[HSE06] MoTc3Al2B4 in Amm2: energy of formation = -0.6 eV per atom
[r2SCAN] PaGe in Fm-3m: energy of formation = -0.5 eV per atom
[rev-vdW-DF2] GeCl2 in Pnma: energy of formation = -0.9 eV per atom
[r²SCAN+rVV10] PdO2 in P-3m1: energy of formation = -0.5 eV per atom
[r2SCAN] Ca2IrH6 in P-3m1: energy of formation = -0.6 eV per atom
[r2SCAN] Cr4AlGeC2 in P-6m2: energy of formation = -0.1 eV per atom
[r2SCAN] LuAg4 in I4/m: energy of formation = -0.2 eV per atom
[r2SCAN] Ba4HfSn3O12 in Im-3m: energy of formation = -2.8 eV per atom
[HSE06] Cd2P3I in C2/c: energy of formation = -0.3 eV per atom
[r2SCAN] PtCuSb in F-43m: energy of formation = -0.2 eV per atom
[r2SCAN] MnAs2 in Pnnm: energy of formation = -0.3 eV per atom
[r2SCAN] Li2PdH2 in I4/mmm: energy of formation = -0.5 eV per atom
[r2SCAN] Ba3Ir(CN)3 in P63/m: energy of formation = -0.8 eV per atom
[r²SCAN+rVV10] ScB in P63/mmc: energy of formation = -0.7 eV per atom
[r²SCAN+rVV10] LaAuBi2 in P4/nmm: energy of formation = -0.7 eV per atom
[r2SCAN] LiDyRhBi in F-43m: energy of formation = -0.7 eV per atom